Simulation summary

At the r2SCAN+rVV10 level, La2BaTe3 in P-3m1, No. 164 shows a bulk modulus K of 49 GPa.